At the r²SCAN level, Al3B4N5As2 [Imm2] shows a heat of formation of -0.6 eV/atom.
At the r2SCAN+rVV10 level, Ba2VO3H [Immm] (P = 12 GPa) shows a magnetization M of 0.0 μ_B/atom.
At the GW (G0W0 from HSE06) level, Ga2Si2S7 [C2/m] shows a calculated smallest valence-to-conduction band gap at the same k-point of 2.876 eV.
According to LDA, AsTe2 [R-3m] has a N(E) within ~0.2 eV of EF of 0.765 states/eV per atom.
At the PET-OMAD-S (machine-learned potential) level, ordered Ga0.6Al0.4P0.8Sb0.2 [Imm2] (+3% (001) biaxial strain) shows an energy relative to the unstrained structure of 12.14 meV atom⁻¹ and an average in-plane normal stress (+ tensile, − compressive) of 2.860 GPa.
At the r2SCAN+D3(BJ) level, AgCuBi2O2S2 [P-4m2] shows a heat of formation of -0.8 eV/atom.
According to optB88-vdW, VSSe [Cm] (remark: doubtful: it includes the strain energy of another functional's geometry) has a heat of formation of -1.0 eV/atom.
According to r2SCAN+D4, Al2LiAgO4 [P-6m2] has a volume of 10 A^3/atom.
At the r2SCAN+SOC level, Pt5Zn3 [Pbam] shows a heat of formation of -0.5 eV/atom.
According to r²SCAN, V2Ti2O7 [Fd-3m] (at the lattice parameters of Al2Ti2O7) (remark: doubtful: two programs disagree under PBEsol) has a largest atomic spin magnetic moment of 1.923 Bohr magnetons.
At the revTPSS level, Ac2HfN2O2 [I4/mmm] shows a volume of 16 A^3/atom.
According to GGA-PBEsol, ordered BaAl1.5Ga0.5Se4 [Pm] has an electron band mass of 0.50 m₀.
According to r²SCAN, Hf8NiCo3 [P4/mmm] (+1.5% (001) biaxial strain) has a N(E) within ~0.4 eV of EF of 0.832 states/eV per atom, a near-EF spin polarization of -3.40 %, a largest atomic spin magnetic moment of 1.461 Bohr magnetons, an energy relative to the unstrained structure of 4.559 meV atom⁻¹ and an average in-plane normal stress (+ tensile, − compressive) of 2.558 GPa.
At the r²SCAN level, Sr3NiBi2O9 [P-3m1] shows a N(E) within ~0.4 eV of EF of 0.099 states/eV per atom.
At the SG4 level, Ba4Bi2S [I4/mmm] shows an electron band mass of 0.08 m₀.
Measurements on Xe (fcc, Fm-3m) find a band gap of 9.3 eV. At the DSH level, Xe [Fm-3m] shows a calculated smallest valence-to-conduction band gap at the same k-point of 10.21 eV.